Simulation summary

Within r2SCAN meta-GGA, cubic BN (F-43m) with Ge at 1.56% of the N positions and a dopant density of 1.3 × 10²¹ /cm³ (periodically repeated neutral impurity with 3m point symmetry, at the pure host's r2SCAN lattice constants, SOC not included) (remark: not checked against measurements; another form is close in energy, and other methods may prefer it) is found to have a fraction of the conduction band edge state on germanium of 2.0 % and an exchange splitting of the conduction band minimum (minority minus majority spin) of 0.018 eV.